Simulation summary

| Crystal | Symmetry | Functional | Remark | Result |
|---|---|---|---|---|
| ScPdCoGa | F-43m | WC | not the ground state | density of states within about 0.2 eV of the Fermi level 0.637 states/eV per atom; mean Fermi velocity 3.745 10⁵ m/s; spin polarisation near the Fermi level -4.40 %; largest spin moment on one atom 0.575 μB |
| Ca4P2O | I4/mmm | DFT (PBEsol) | without LO-TO splitting | top optical phonon 463 cm⁻¹ |